Simulation summary

Crystal, Case, Functional, Remark, Result
amorphous HfO2 film surface with an areal OH density of 6.7/nm², "reaction O-H* + HfCl4 → O-HfCl3* + HCl at a full inhibitor layer of dichlorodimethylsilane (bound by SiMe2Cl2 + H* → SiC2H6Cl* + HCl; 3.3 per nm²), less one molecule per cell,, 1.19 nm² cell, gas at 10 Pa", transition-state theory on optB88-vdW//r2SCAN+rVV10, not checked against measurements; one patch of a glass that a learned potential made; with estimated vibrations, "Arrhenius activation energy of the reaction from the adsorbed state at 250 °C 0.97 eV; log10 k_fwd (k_fwd in s⁻¹, adsorbed reactant) at 250 °C 3.7; log kb (base 10, backward reaction, s⁻¹) at 250 °C 8.6; base-10 logarithm of the reactive sticking coefficient, 250 °C -3.8"
amorphous SiO2 film surface with an areal OH density of 4.1/nm², "reaction [C4H12NSi]* + RuCpEt(CO)2 → [C4H12NSi]Ru(C5H5)Et(CO)* + CO (RuCpEt(CO)2 = dicarbonyl(cyclopentadienyl)(ethyl)ruthenium) at a full inhibitor layer of bis(dimethylamino)dimethylsilane (bound by SiMe2(NMe2)2 + H* → SiC4H12N* + C2H7N; 2.1 per nm²), less one molecule per cell,, 1.45 nm² cell, gas at 10 Pa", transition-state theory on r2SCAN+rVV10, not checked against measurements; an unconfirmed saddle; one patch of a glass that a learned potential made; the reference layer relaxed to a lower form; the slab has a lower form; with estimated vibrations, "log10 of the site-normalised net rate (s⁻¹) at 150 °C, parallel reactions not considered -23.3; log10 of the site-normalised net rate (s⁻¹) at 250 °C, parallel reactions not considered -19.1; log10 of the site-normalised net rate (s⁻¹) at 350 °C, parallel reactions not considered -16.2"